Simulation summary

## CuAg7 (P4/mmm, no. 123), +2% (110) biaxial strain, out-of-plane dimension fixed
GFN1-xTB (tight binding) results
ΔE vs. the undeformed cell: 9.989 meV atom⁻¹
average in-plane stress (tensile positive): 4.033 GPa

## Ga2Co2Yb (I4/mmm, no. 139), (001) in-plane biaxial strain of -2%
r²SCAN results
remark: doubtful
a-axis lattice constant: 3.938 angstrom
lattice parameter c: 10.07 angstrom
strain perpendicular to the (001) plane: 2.534 %

## RuCr3Ta2 (R-3m, no. 166)
PET-OMat-S (machine-learned potential) results
C44: 57.17 GPa
Voigt-Reuss-Hill Poisson ratio ν_VRH: 0.380
polycrystalline longitudinal sound velocity: 5.038 km/s
speed of sound (shear waves, polycrystal): 2.220 km/s
Debye temperature ΘD from the average sound velocity: 307.8 K

## HfNb2N (P4/nmm)
GGA-PBEsol results
ρ_calc: 10.65 g/cm3
average distance from each atom to its closest neighbor: 2.311 angstrom
a-axis lattice constant: 3.244 angstrom
lattice parameter c: 11.21 angstrom
mean first-shell distance ⟨R⟩ for the Nb site: 2.730 angstrom